DFT results

Sn2Hg2ZnS5 in #119
functional: DFT-r2SCAN
direction-averaged hole mass mh (harmonic mean): 0.719 m₀

CsI2 in C2/m
functional: DFT-PBEsol
volume: 52.0 Å3/atom

CuGa2S3Br in Cm
functional: PET-MAD-S 1.6 (machine-learned potential)
E_form: -0.82 eV per atom

Zn2PbO4 in #227
functional: DFT-PBEsol
shear modulus (VRH average): 37.36 GPa
polycrystalline Young's modulus (Hill): 103.5 GPa
elastic stiffness c11: 171.6 GPa
elastic stiffness c12: 140.1 GPa
elastic stiffness c44: 65.66 GPa
νH: 0.385

YAgZrS4 in #74
functional: DFT-PBEsol
conduction-band effective mass: 0.26 m₀

Ta2AsP in #8
functional: PET-MAD-S 1.6 (machine-learned potential)
volume: 16.5 Å3/atom

FeSi-type CoSi, +3% uniaxial strain along [111]
functional: DFT-HSE06
E_strain: 8.397 meV per atom
longitudinal stress in uniaxial tension (+) or compression (−): 8.813 GPa

InAl2P2Sb in #8, +2.4% uniaxial strain along [100], other dimensions held
functional: DFT-PBEsol
E_strain: 5.520 meV per atom
longitudinal stress in uniaxial tension (+) or compression (−): 2.973 GPa

FeNiAs in #189
functional: DFT (LDA)
remark: not the ground state
magnetic moment: 0.80 μB/atom

Ba3Be3AsP2H3 in #146
functional: DFT-r2SCAN
wavenumber of the lowest-lying optical phonon at the Brillouin zone centre (negative if imaginary): 79.64 cm-1
average ε∞: 8.087
direction-averaged n(0): 2.844
optical birefringence (extraordinary minus ordinary): -0.150

Zr2InAl in #123, +1% biaxial strain in the (100) plane, other dimensions held
functional: HISS
wavenumber of the lowest-lying optical phonon at the Brillouin zone centre (negative if imaginary): 100.3 cm-1

Fe6Al3VSi2 in #65
functional: MACE-MPA-0 (machine-learned potential)
E_form: -0.44 eV per atom